compound	symmetry	case	functional	substitution energy [eV]
ZnPt2MgSr	I-4m2	lanthanum replacing strontium, substituted fraction x = 1/5	hybrid DFT (HSE06)	-0.83
Bi2CaLi2Na2	R-3m	phosphorus replacing bismuth, substituted fraction x = 1/8	PET-OMAD-S (machine-learned potential)	-0.01
Hf5Si3	P63/mcm	nickel replacing silicon, substituted fraction x = 1/12	DFT (PBEsol)	1.65
NbCu3S3Se	R3m	phosphorus replacing selenium, substituted fraction x = 1/4	r2SCAN+D3(BJ)+SOC	1.75